Simulation summary

1. splitting of an adsorbed O2 molecule into 2 O adatoms on O-precovered Ir(211), initial O coverage 9.1 nm⁻², 1.09 nm² cell: optB88-vdW//rev-vdW-DF2 (remark: the same calculation in rev-vdW-DF2 missed its lab check on clean surfaces' barriers; the layer has a lower arrangement that the search missed; the layer rearranges into a higher form than its reference, and a lower one may exist; the search may have missed a lower arrangement of the layer; any barrier to entering the layer is left out) energy of the transition state relative to the gas-phase reactant -0.89 eV
2. bixbyite In2O3 (Ia-3), Mo on In's site next to N on O's site, charge +2, C1 symmetry, local vibrational mode: the 3rd highest of 4 found about its light atoms, mostly of atoms other than the defect's N, in a phonon gap: r2SCAN meta-GGA share of the mode's kinetic energy (on an O 2.73 Å from the defect's N) 0.14, share of the mode's kinetic energy (on a Mo 1.75 Å from the defect's N) 0.14, share of the mode's kinetic energy (on a nearby O) 0.13, share of the mode's kinetic energy (on the defect's N) 0.05, share of the mode's kinetic energy (on an O 2.64 Å from the defect's N) 0.05
3. outward diffusion of B at the Al/Ru-terminated RuAl(110) surface, 1.3 B atoms/nm², from its most stable site up to 2.15 Å deep to that on the surface: rev-vdW-DF2 (remark: not checked against measurements) overall barrier (without zero-point energy) 0.32 eV, zero-point correction to the barrier -0.03 eV, rate prefactor (300 °C) 8.5e+12 s⁻¹
4. the aqueous conversion of [As(C3H2O4)(OH)2]⁻ (seesaw, singlet, ligand bound by 2 carboxyl O) to [AsO(C3H2O4)]⁻ (trigonal pyramidal, singlet, ligand bound by 2 carboxyl O), balanced by liquid water; ligand, in any protonation state: malonate: PBE0-D3(BJ)/SMD//B3LYP-D4 with no outer waters (remark: not checked against measurements) standard Gibbs energy change at 25 °C 11.8 kJ/mol
5. cubic InAl3P4 (P-43m, cubic), Sb incorporated on the In sublattice (Sb_In), an ordered alloy: HSE06 hybrid DFT highest stable charge 2 e
6. gas-phase protolysis Ni(acac)2 + CH3CH(CH3)OH → Ni(CH3CH(CH3)O)(acac) + Hacac, Hacac: acetylacetone (enol), acac: acetylacetonate: collision-limit rate theory on PBE0-D3(BJ)//ωB97X-D3(BJ) (remark: the same calculation in ωB97M-V missed its lab check on rates; no saddle was found, and the real rate may be far lower; a ground state's spin is unsure) log10 of an upper bound on the rate constant in cm³ molecule⁻¹ s⁻¹ (100 °C, high-pressure limit) -22.6, log10 of an upper bound on the rate constant in cm³ molecule⁻¹ s⁻¹ (200 °C, high-pressure limit) -19.7, log10 of an upper bound on the rate constant in cm³ molecule⁻¹ s⁻¹ (300 °C, high-pressure limit) -17.8, log10 of an upper bound on the rate constant in cm³ molecule⁻¹ s⁻¹ (400 °C, high-pressure limit) -16.5
7. tetragonal NbAl3 (I4/mmm, tetragonal), vacancy-mediated migration of W, starting from W on Al's site and a vacancy of Al, whose lowest pair has W moved to Nb's site, rich limits set by the pure elements or spontaneous vacancies, ignoring other compounds: optB86b-vdW on r²SCAN geometries (remark: the same calculation in r2SCAN missed its lab check; an upper bound; diffusion in real samples may be far faster) activation energy of diffusion with equilibrium vacancies (Nb-rich) 2.16 eV, activation energy of diffusion with equilibrium vacancies (Al-rich) 2.72 eV
8. adsorbate-free Mo(110), band of the W-F stretch of F bonded to W (one mode per cell) at the reacting site after the step WF4* → WF3* + F* (earlier: WF6 dissociates at its bond to F, then the fragment gives F to the face), 1.1 nm² cell: DFT (PBEsol) (remark: the product may have lower forms) mean length of the stretching bonds 1.897 Å
9. hydroxylated monoclinic HfO2(001), with 7.6 bridging OH per nm², band of the antisymmetric Hf-O stretch of O bonded to three Hf (the 3rd highest in wavenumber of 3 such; one mode per cell) at the reacting site after the step O-H* + O-HfCl3* → (O)2HfCl2* + HCl (earlier: HfCl4 binds at O-H and loses Cl as HCl; one surface proton had also moved), 1.1 nm² cell: r²SCAN+rVV10 (remark: such values missed their lab check in r2SCAN+rVV10; the product may have lower forms; less sure, as it couples to atoms that were held) harmonic wavenumber 599 cm-1
10. sapphire (Al2O3), Pt interstitial (Pt_i), in the lowest form on its migration path: HSE06 hybrid DFT (remark: a rival form or path lies close; the supercell may bias an open shell's anisotropy; not checked against measurements) lowest principal value of the elastic dipole (positive if it expands the crystal) (charge +2, Fermi level at the valence band top) 21.9 eV, middle principal value of the elastic dipole (positive if it expands the crystal) (charge +2, Fermi level at the valence band top) 26.8 eV, highest principal value of the elastic dipole (positive if it expands the crystal) (charge +2, Fermi level at the valence band top) 58.4 eV
11. 8-formula-unit perovskite BaZrO3 cell containing 1 Bi and 1 Li in place of Ba atoms, lowest arrangement found, stress-free, space group P4mm, pseudocubic axes a ≤ b ≤ c, single domain at 0 K and fixed strain: DFT-LDA (remark: not checked against measurements; the cell is polar, so this may be a frozen ferroelectric's response) permittivity between fields of ±1 MV/cm (along b) 38.1, polarization induced by 1 MV/cm (along b) 3.28 μC/cm², energy density stored at 1 MV/cm (along b) 1.66 J/cm³
12. short-circuited TaN(111)/Hf0.5Zr0.5O2(001)/TaN(111) capacitor with a polar Pca2_1 film and Ta-terminated electrodes, 8 cation planes thick, ordered alloy, rock-salt TaN strained to fit the film, abrupt single-domain model, polarization counted from cubic fluorite, with 1 O added for each outermost cation at its top interface, polarized toward the top interface: PBEsol on r²SCAN+rVV10 geometries (remark: the same calculation in HSE06 missed its lab check; an electrode reconstructed) electron barrier (interface that the polarization points away from) 0.82 eV, electron barrier (interface that the polarization points toward) 0.63 eV, hole barrier (interface that the polarization points away from) 3.23 eV, hole barrier (interface that the polarization points toward) 3.43 eV
13. the third transition state in the aqueous cleavage of the Sn-O bond of SnF3-OSi(OH)3 (a cluster model of a silicate of Sn) by HF, 3 further explicit waters, etchant at 1 mol/L, a path on which the metal first binds the new group; at this point: Sn-O breaks: B3LYP-D4/C-PCM Sn-O distance (bond to the leaving group) 2.791 Å, magnitude of the imaginary frequency 58 cm-1
14. OH-terminated α-cristobalite SiO2(101) with 4.9 single Si-OH groups per nm², those unreacted O-H bonds that were held in place (3 per cell) around the step O-SiMe3* + SiCl4 → O-SiCl3* + SiMe3Cl (earlier: SiMe3(NMe2) binds at O-H and loses NMe2 as HNMe2), 1.6 nm² cell: finite-field PBEsol (remark: not checked against measurements; the product may have lower forms; each bond is taken as a local mode) summed infrared intensity of their stretches (after the step, field normal to the surface) 30 km/mol
15. single Ir adatom on one-layer MoTe2: DFT (PBEsol) (remark: the same calculation in r2SCAN+rVV10 missed its lab check on metal adatoms) adsorption energy from the free atom (negative if bound) -4.262 eV
16. the reaction Co(CO)3(NO)* → Co(CO)3* + NO* on Si-terminated CoSi2(111) precovered with 5.4 N per nm², 1.12 nm² cell: harmonic transition-state theory on RPBE//rev-vdW-DF2 (remark: the surface itself rearranges; the layer rearranges into a higher form than its reference, and a lower one may exist; the layer has a lower arrangement that the search missed; the barrier may be too high, as the path starts above the reactants' lowest state; the saddle has no imaginary mode on a rigid slab; may include a further rebuilding of the surface; the layer is metastable) log10 of the forward rate constant in s⁻¹ (200 °C) 1.4, log10 of the forward rate constant in s⁻¹ (300 °C) 3.3, log10 of the forward rate constant in s⁻¹ (400 °C) 4.6
17. polar orthorhombic (Pca21) HfO2 with Eu on 12.5% of the cation sites and compensating vacancies on 3.12% of the O sites, stress-free, one quasi-random Hf28Eu4O62 cell, uniform polarization reversal with oxygen crossing the cation planes, through Pbcm: HSE06 on r²SCAN+rVV10 geometries (remark: not checked against measurements) switching barrier 201.0 meV per formula unit
18. wurtzite GaN, pair made of B incorporated on the Ga sublattice and Al incorporated on the Ga sublattice (B_Ga–Al_Ga), charge +1, spin 1/2, about Cs symmetry, nucleus: N with 4 Ga at 1.95 Å, 2.98 Å from the atom with the most spin, mean of 2 alike: PBEsol on HSE06 geometries isotropic ¹⁴N hyperfine coupling a 2.86 MHz, axial ¹⁴N hyperfine coupling b (A∥ = a + 2b) 2.95 MHz, quadrupole coupling eQVzz/h of ¹⁴N 0.27 MHz, net spin on the atom (in its Voronoi cell) 0.055 electrons
19. single O vacancy near where noncrystalline Al2O3 meets the (11-20) face of ZnO, 0.6 Å into the ZnO from interface 2, at a site bonded to 1 Al + 3 Zn: HSE06 hybrid DFT (remark: one site in one model; shallow levels aren't counted) stable charge with the Fermi level at the VBM of ZnO 2 e, stable charge with the Fermi level at the CBM of ZnO 0.00 e
20. Si at the Σ11 (332)[1-10] symmetric tilt grain boundary in bcc W, one solute atom per 0.94 nm²: DFT (PBEsol) (remark: only its sign in r2SCAN was checked against measurements) Rice-Wang change in the work of separation per solute atom (negative if embrittling) (solute at its most stable site on either fracture surface) -1.11 eV
21. TaN (P-62m), interstitial Fe: RPBE on r²SCAN geometries (remark: not checked against measurements; may not be converged with the cell's size) solution energy (against bulk Fe) 6.06 eV
22. cubic CdTe, H interstitial (H_i), net spin 1 μB at charge 0 and 0 μB at charge -1: HISS (remark: one charge is never the lowest (negative U); one vibration describes it poorly; such barriers missed their lab check, and real ones can be far lower) classical capture barrier from the configuration-coordinate curves (electron capture at charge 0) 0.67 eV
23. ZrC (Fm-3m), Re on Zr's site, rich limits set by the pure elements or spontaneous vacancies, ignoring other compounds: RPBE on r²SCAN geometries (remark: not checked against measurements) solution energy (Zr-rich, Re from bulk Re) 2.00 eV, solution energy (C-rich, Re from bulk Re) 1.12 eV
24. monolayer MgCl2 on monolayer HfS2 in antiparallel AbC BaC stacking, sites lettered from the bottom, anions in capitals, strained to a common lattice: DFT-LDA (remark: not checked against measurements) valence band maximum relative to the vacuum above -6.311 eV, conduction band minimum relative to the vacuum above -5.360 eV